Q: What does r²SCAN give for an O atom (bonded to 1 In and 3 Zn; 2.98 Å from the defect) at an O vacancy (charge 0; the missing O was bonded to 1 In, 1 Ga and 1 Zn; nearest metals In at 1.7 Å, Zn at 2.0 Å, Ga at 2.1 Å, Zn at 2.8 Å and Ga at 3.1 Å) in amorphous InGaZnO4 (cooled at 3 K/ps) (remark: not checked against measurements; a learned potential made the glass; it may ionize in a larger cell; with the core hole its sign may differ)?
A: The initial-state contribution to the O 1s binding energy shift from the average over O atoms in the defect-free film is 0.21 eV and the initial-state contribution to the O 1s binding energy shift, referenced to the same atom with no defect present is -0.02 eV.